Calculated properties

According to DFT-r2SCAN, a neutral O interstitial in Ca2Ir4NiP3 in P-4m2 (30-atom cell, from the pure elements) has a formation energy of -0.77 eV.
According to SCAN+rVV10, the neutral selenium vacancy (V_Se) (site 1 of 4) in TaHf3S4Se4 in #8 (24-atom cell, from the pure elements) (remark: doubtful: it includes the strain energy of another functional's geometry) has a formation energy of 3.86 eV.
According to r²SCAN+rVV10, the neutral zinc vacancy (V_Zn) in Al3ZnSc2 in #25 (36-atom cell, from the pure elements) (remark: doubtful: it includes the strain energy of another functional's geometry) has a formation energy of 1.79 eV.
According to DFT-r2SCAN, a neutral Br vacancy in Mo3S3Br in R-3 (28-atom cell, from the pure elements) has a formation energy of 3.21 eV.
According to mBEEF, a neutral zinc-on-bismuth antisite (Zn_Bi) in Bi2ZnSc6 in #189 (27-atom cell, from the pure elements) (remark: doubtful: it includes the strain energy of another functional's geometry) has a formation energy of 1.59 eV.
According to DFT-r2SCAN, a neutral lead-on-iodine antisite (Pb_I) (site 1 of 3) in Pb4AsI5 in #2 (30-atom cell, from the pure elements) (remark: doubtful) has a formation energy of 2.87 eV.
At the AM05 level, the neutral nitrogen interstitial (N_i) in Al3PtTa2 in #166 (24-atom cell, from the pure elements) (remark: doubtful: it includes the strain energy of another functional's geometry) shows a formation energy of 0.37 eV.
At the DFT-HSE06 level, the neutral sulfur vacancy (V_S) in ordered ZnS0.5Se0.25Te0.25 in #115 (32-atom cell, from the pure elements) shows a formation energy of 3.64 eV.